ligand substitution [Zn(H$_2$O)$_6$]²⁺ + S$_2$O$_3$²⁻ ⇄ [Zn(S$_2$O$_3$)(H$_2$O)$_5$]⁰ + H$_2$O in aqueous medium, ligand, in any protonation state: thiosulfate by LC-ωPBE-D3(BJ)/SMD//B3LYP-D4 with no outer waters (remark: the same calculation in ωB97M-V/SMD missed its lab check; the method's mean absolute error on like measurements is 8.8 log units) => log10 of the stability constant at 25 °C 11.8
the aqueous equilibrium [Mg(H2O)6]²⁺ + HPO4²⁻ ⇌ [Mg(HPO4)(H2O)5] + H2O, ligand, in any protonation state: phosphate by PBE0-D3(BJ)/SMD//B3LYP-D4 with no outer waters (remark: the same calculation in ωB97M-V/SMD missed its lab check; the method's mean absolute error on like measurements is 8.8 log units) => log10 of the stability constant at 25 °C 11.7
displacement of 2 H$_2$O from [Sn(H$_2$O)$_5$]²⁺ by F⁻ to yield [SnF(H$_2$O)$_3$]⁺ in water by DLPNO-CCSD(T)/CBS//B3LYP-D4 plus ωB97M-V/SMD solvation with no outer waters (remark: the same calculation in ωB97M-V/SMD missed its lab check; the method's mean absolute error on like measurements is 9.5 log units) => log10 of the stability constant at 25 °C 25.2
the aqueous equilibrium [Ru(H2O)6]³⁺ + C6H15NO3 ⇌ [Ru(C6H15NO3)(H2O)3]³⁺ + 3 H2O, ligand, in any protonation state: triethanolamine by LC-ωPBE-D3(BJ)/SMD//B3LYP-D4 with no outer waters (remark: the same calculation in ωB97M-V/SMD missed its lab check; the method's mean absolute error on like measurements is 8.8 log units) => log10 of the stability constant at 25 °C 21.2
aqueous binding of C$_4$H$_4$O$_6$²⁻ to [Fe(H$_2$O)$_6$]²⁺ yielding [Fe(C$_4$H$_4$O$_6$)(H$_2$O)$_3$] + 3 H$_2$O, ligand, in any protonation state: L-tartrate by ωB97M-V/SMD//B3LYP-D4 with 12 explicit outer waters (remark: this method missed its lab check; the method's mean absolute error on like measurements is 1.8 log units) => log10 of the stability constant at 25 °C 6.0, Δ$_r$G° at 25 °C -34.1 kJ/mol
the aqueous equilibrium [CoF(H2O)5]⁺ + F⁻ ⇌ [CoF2(H2O)4] + H2O by r2SCAN-D4/SMD//B3LYP-D4 with no outer waters (remark: the same calculation in ωB97M-V/SMD missed its lab check; the method's mean absolute error on like measurements is 8.8 log units) => log10 of the stability constant at 25 °C 11.3
the aqueous equilibrium [Ce(H2O)8]³⁺ + HO2⁻ ⇌ [Ce(HO2)(H2O)6]²⁺ + 2 H2O, ligand, in any protonation state: peroxide by PBE0-D3(BJ)/SMD//B3LYP-D4 with 12 explicit outer waters (remark: the same calculation in ωB97M-V/SMD missed its lab check; the method's mean absolute error on like measurements is 2.2 log units) => log10 of the stability constant at 25 °C 5.8
C$_3$H$_5$O$_3$⁻ binding to [Ga(H$_2$O)$_6$]³⁺ in water to give [Ga(C$_3$H$_5$O$_3$)(H$_2$O)$_4$]²⁺ with release of 2 H$_2$O, ligand, in any protonation state: L-lactate by r2SCAN-D4/SMD//B3LYP-D4 with no outer waters (remark: the same calculation in ωB97M-V/SMD missed its lab check; the method's mean absolute error on like measurements is 8.8 log units) => log10 of the stability constant at 25 °C 12.4
the aqueous equilibrium [Co(H2O)6]²⁺ + S2O3²⁻ ⇌ [Co(S2O3)(H2O)5] + H2O, ligand, in any protonation state: thiosulfate by r2SCAN-D4/SMD//B3LYP-D4 with no outer waters (remark: the same calculation in ωB97M-V/SMD missed its lab check; the method's mean absolute error on like measurements is 8.8 log units) => log10 of the stability constant at 25 °C 13.7
[Ga(H$_2$O)$_6$]³⁺(aq) + C$_2$H$_8$N$_2$(aq) ⇌ [Ga(C$_2$H$_8$N$_2$)(H$_2$O)$_4$]³⁺(aq) + 2 H$_2$O, ligand, in any protonation state: ethylenediamine by ωB97M-V/SMD//B3LYP-D4 with 12 explicit outer waters (remark: this method missed its lab check; the method's mean absolute error on like measurements is 1.8 log units; a structure keeps a stray imaginary mode) => log10 of the stability constant at 25 °C 13.1, Δ$_r$G° at 25 °C -74.6 kJ/mol
aqueous equilibrium [Zr(H2O)8]⁴⁺ + F⁻ ⇌ [ZrF(H2O)7]³⁺ + H2O by r2SCAN-D4/SMD//B3LYP-D4 with 12 explicit outer waters (remark: the same calculation in ωB97M-V/SMD missed its lab check; the method's mean absolute error on like measurements is 1.9 log units) => log10 of the stability constant at 25 °C 10.2
replacement of H$_2$O in [MoCl$_5$(H$_2$O)] by Cl⁻ to form [MoCl$_6$]⁻ in aqueous solution by ωB97M-V/C-PCM//B3LYP-D4 with no outer waters (remark: the same calculation in ωB97M-V/SMD missed its lab check) => log10 of the stability constant at 25 °C 7.7
replacement of H$_2$O in [VF$_5$(H$_2$O)] by F⁻ to form [VF$_6$]⁻ in aqueous solution by ωB97M-V/C-PCM//B3LYP-D4 with no outer waters (remark: the same calculation in ωB97M-V/SMD missed its lab check) => log10 of the stability constant at 25 °C 24.8
[Zn(H$_2$O)$_6$]²⁺ + C$_6$H$_5$O$_3$⁻ = [Zn(C$_6$H$_5$O$_3$)(H$_2$O)$_4$]⁺ + 2 H$_2$O (aqueous), ligand, in any protonation state: maltolate by r2SCAN-D4/SMD//B3LYP-D4 with 12 explicit outer waters (remark: the same calculation in ωB97M-V/SMD missed its lab check; the method's mean absolute error on like measurements is 1.9 log units; a structure keeps a stray imaginary mode) => log10 of the stability constant at 25 °C 8.5
[Al(C$_2$H$_5$NO$_2$)(OH)(H$_2$O)$_4$]²⁺ + C$_2$H$_4$NO$_2$⁻ = [Al(C$_2$H$_4$NO$_2$)$_2$(H$_2$O)$_2$]⁺ + 3 H$_2$O (aqueous), ligand, in any protonation state: glycinate by ωB97M-V/SMD//B3LYP-D4 with 12 explicit outer waters (remark: this method missed its lab check; the method's mean absolute error on like measurements is 1.8 log units) => log10 of the stability constant at 25 °C 9.5, Δ$_r$G° at 25 °C -54.0 kJ/mol
the aqueous equilibrium [Mn(HO2)2(H2O)4] + HO2⁻ ⇌ [Mn(HO2)3(H2O)3]⁻ + H2O, ligand, in any protonation state: peroxide by r2SCAN-D4/SMD//B3LYP-D4 with 12 explicit outer waters (remark: the same calculation in ωB97M-V/SMD missed its lab check; the method's mean absolute error on like measurements is 1.9 log units) => log10 of the stability constant at 25 °C 1.1